First-principles data

When AlB<sub>4</sub>N<sub>3</sub>P<sub>2</sub> (R3m) is calculated with vdW-DF-cx, the directionally averaged hole effective mass (harmonic mean) is 0.406 mₑ.
When SrGe<sub>2</sub>Cl<sub>6</sub> (C2/m) is calculated with SOGGA, the directionally averaged hole effective mass (harmonic mean) is 2.607 mₑ.